Computed values

compound	space group	theory	r2SCAN band gap without spin-orbit coupling [eV]	experiment
monoclinic CeLi2Cs2O4	C2/m	r²SCAN	2.50	-
AcPtI	P-3m1	r²SCAN	0.96	-
TiO2	P3121	r²SCAN	4.06	TiO2 (phase not stated): band gap = 3.2 eV
rhombohedral NaMgGaS3O12	R3c	r²SCAN	4.59	-
cubic HeZn6O6	Pm-3	r²SCAN	1.75	-
LaPoF	P63/mmc	r²SCAN	0.98	-
orthorhombic ZnLaTlSe3	Cmcm	r²SCAN	2.17	-
orthorhombic C6H5N3O2	P212121	r²SCAN	2.02	-
orthorhombic RbPo	Pbam	r²SCAN	0.84	-
orthorhombic AuAgBaS2	Cmme	r²SCAN	1.12	-
triclinic C17H14CuN5S	P-1	r²SCAN	1.66	-
triclinic In2O5As	P-1	r²SCAN	2.28	-